DFT results

We ran r²SCAN+U on Li3Ni2(CO3)4 [P1] and found that its magnetic moment per atom is 0.00 μ_B/atom.